First-principles data

According to r2SCAN, a neutral P monovacancy (next to 4 Al) in InAl$_{2}$N$_{2}$P (Cm) (36-atom cell) has a net spin moment of the cell of 1 μB and a largest spin moment on one atom of 0.104 μB. At the r2SCAN+D3(BJ) level, a Sb atom occupying a S lattice site (site 3 of 5) in Sn$_{4}$PtS$_{10}$ (P$\bar{3}$m1) (1 in 30) (remark: doubtful: the moment doesn't fit the electron count, so bands are partly filled on this k-mesh) shows a net spin moment of the cell of 0.750 μB and a largest spin moment on one atom of 0.215 μB. According to PBEsol, Se substituting for Br in a sheet of LaBrI2 (1 in 8) has a net spin moment of the cell of 1 μB and a largest spin moment on one atom of 0.541 μB. According to GAM, a neutral strontium monovacancy in Sr2MnWO6 (P21/c) (supercell size: 40 atoms) (remark: not the ground state) has a net spin moment of the cell of 18 μB and a largest spin moment on one atom of 4.336 μB. At the MS0 level, a neutral Sn monovacancy in SnSi$_{5}$C$_{6}$ (P$\bar{4}$m2) (48-atom cell) (remark: doubtful: the moment doesn't fit the electron count, so bands are partly filled on this k-mesh) shows a net spin moment of the cell of 1 μB and a largest spin moment on one atom of 0.107 μB. According to rVV10, a Cr atom occupying a S lattice site in gallium monosulfide (GaS) (R$\bar{3}$m) (7.14% Cr) has a net spin moment of the cell of 4 μB and a largest spin moment on one atom of 3.702 μB. At the HSE06 level, a neutral Fe monovacancy (12-fold site) in Fe$_{7}$GaN$_{2}$ (Fm$\bar{3}$m) (40-atom cell) (remark: doubtful) shows a net spin moment of the cell of 75.11 μB. According to HSE06+D3(BJ), a Br atom occupying a Te lattice site in Mo$_{2}$Se$_{3}$Te (P$\bar{6}$m2) (1 in 6) (remark: doubtful) has a net spin moment of the cell of 1 μB. According to r2SCAN, an Ag atom occupying a Mg lattice site in chalcopyrite magnesium germanium diphosphide (6.25% Ag) (remark: doubtful: the moment doesn't fit the electron count, so bands are partly filled on this k-mesh) has a net spin moment of the cell of 0.775 μB and a largest spin moment on one atom of 0.103 μB. According to r2SCAN, a Sr atom occupying an Y lattice site (6-fold site) in MgY$_{2}$O$_{4}$ (Imma) (1 in 8) has a net spin moment of the cell of 1 μB and a largest spin moment on one atom of 0.203 μB. At the MS-PBEl level, a neutral In vacancy (next to 4 P) in In2Al3P2Sb3 (Cm) (30-atom cell) (remark: doubtful: the moment doesn't fit the electron count, so bands are partly filled on this k-mesh) shows a net spin moment of the cell of 1.225 μB and a largest spin moment on one atom of 0.288 μB. According to PBEsol, a P atom occupying a S lattice site (next to 4 Zn) in HgZn$_{2}$S$_{2}$Se (R3m) (1 in 8) (remark: doubtful) has a net spin moment of the cell of 0.312 μB and a largest spin moment on one atom of 0.044 μB. According to PBEsol, a Mg atom occupying a Cu lattice site in Ba$_{2}$CuO$_{2}$F (R$\bar{3}$m) (1 in 7) has a net spin moment of the cell of 1 μB and a largest spin moment on one atom of 0.040 μB. At the optB88-vdW level, a neutral Se monovacancy in TlCuMnSe$_{2}$ (I$\bar{4}$m2) (25-atom cell) (remark: not the ground state; doubtful: the moment doesn't fit the electron count, so bands are partly filled on this k-mesh) shows a net spin moment of the cell of 24.1 μB and a largest spin moment on one atom of 4.265 μB. According to PBEsol, the neutral K self-interstitial in KCuSe (P6$_{3}$/mmc) (24-atom cell) (remark: doubtful) has a net spin moment of the cell of 0.086 μB and a largest spin moment on one atom of 0.004 μB. At the vdW-DF-cx level, Re substituting for Pt in PtS (P42/mmc) (1 in 16) (remark: doubtful: the cell's symmetry or starting geometry may have kept it from a lower structure) shows a net spin moment of the cell of 3.016 μB and a largest spin moment on one atom of 2.047 μB. At the r2SCAN level, a Cr atom occupying an In lattice site in wurtzite indium monoarsenide (1 in 18) shows a net spin moment of the cell of 2.996 μB and a largest spin moment on one atom of 3.204 μB. At the PBEsol level, a Sn atom occupying a vanadium lattice site in CoVO$_{4}$ (C2/m) (1 in 6) shows a net spin moment of the cell of 1 μB and a largest spin moment on one atom of 0.542 μB. According to LDA, a Hg atom occupying an In lattice site (site 3 of 4) in In$_{2}$AlPSb$_{2}$ (P3m1) (1 in 16) (remark: doubtful: the moment doesn't fit the electron count, so bands are partly filled on this k-mesh) has a net spin moment of the cell of 0.612 μB and a largest spin moment on one atom of 0.120 μB. At the HSEsol level, a neutral Sb vacancy (next to 4 In) in InAl2As2Sb (P3m1) (48-atom cell) (remark: doubtful) shows a net spin moment of the cell of 0.000 μB and a largest spin moment on one atom of 0.001 μB. According to r2SCAN, a neutral Sn monovacancy (site 2 of 2) in MgSn$_{2}$O$_{5}$ (Cmc2$_{1}$) (32-atom cell) has a net spin moment of the cell of 2 μB and a largest spin moment on one atom of 0.572 μB. According to r2SCAN, a Ru atom occupying a Bi lattice site in bismuth oxyselenide (Bi$_{2}$O$_{2}$Se) (I4/mmm) (10% Ru) has a net spin moment of the cell of 1 μB and a largest spin moment on one atom of 0.980 μB. At the rMS-RPBEl level, a neutral Zn interstitial in SrZnSbF (P4/nmm) (32-atom cell) (remark: doubtful) shows a net spin moment of the cell of 0.222 μB and a largest spin moment on one atom of 0.044 μB. At the r2SCAN level, a Zn atom occupying a Cu lattice site in CsCu$_{3}$O$_{2}$ (P$\bar{3}$m1) (1 in 18) shows a net spin moment of the cell of 1 μB and a largest spin moment on one atom of 0.168 μB.